Calculations on Ba2SrCaS4 (Cmmm) with DFT (PBEsol) yield a volume of 28 Å³/atom.